| compound | system | theory | remark | avg. NN bond length at the Ca atom [angstrom] | shift of Ca away from its nominal lattice site [angstrom] | mean nearest-neighbour distance at the substitution site in the pristine host [angstrom] |
|---|---|---|---|---|---|---|
| F-43m InP containing 6.1×10²⁰ cm⁻³ of Ca_In defects (3.12% of In sites) | dopants: neutral and periodic, lattice: undoped r2SCAN+rVV10, site symmetry: -43m | DFT-r2SCAN | not checked against measurements | 2.718 | 0.00 | 2.549 |